α-cristobalite SiO2(101) with 4.9 F per nm², band of the Si-F stretch of F bonded to Si (mixed with the motion of the slab's own bonds; 8 modes per cell), 1.6 nm² surface cell | r²SCAN+rVV10 (remark: such values missed their lab check in r2SCAN+rVV10) | harmonic wave number of the lowest-energy mode in the band: 949 cm^-1 | upper end of the band's harmonic frequency range: 991 cm^-1 | harmonic vibrational frequency for an electric field normal to the surface: 990 cm^-1 | harmonic frequency ω as probed by a surface-parallel IR field: 953 cm^-1